First-principles data

We ran PBEsol on rescaled r2SCAN geometries on a free-standing 1.19 nm thick (111) film of metallic silver (Fm3̄m, no. 225) (5-atomic-layer slab, ordered Cl adsorption on the top side at a coverage of 6.9 × 10¹⁴ atoms/cm²) (remark: not checked against measurements; the adsorbed atoms are so close that they probably repel and overlap) and found that its surface binding energy per adsorbed Cl atom with respect to ½ Cl₂ (negative if favourable, not ZPE-corrected) is -1.08 eV.